- oxygen vacancy (V_O) close to the interface between amorphous HfO2 and amorphous SiO2 (model 2), 2.6 Å into the amorphous HfO2 from interface 1, total charge 0, reaction: the O vacancy + H2 → 2 H on its cations: r2SCAN (remark: one path at one site in one model; not checked against measurements) E_IS − E(site⁰) − E(H2, gas) 0.61 eV, saddle-point energy relative to the neutral site and H2 at infinite separation 1.23 eV